Calculated properties

## gaseous Mo(PF3)6
PBE0-D3(BJ) results
R(Mo-P), central atom-ligand: 2.347 angstrom
IAO atomic charge at the Mo center: -0.68 e
QTAIM charge on the central Mo: 0.58 e

## gaseous Mo(PMe3), name: (trimethylphosphine)molybdenum
ωB97X-D3(BJ) results
remark: a ground state's spin is unsure
distance between the molybdenum and phosphorus atoms: 2.637 angstrom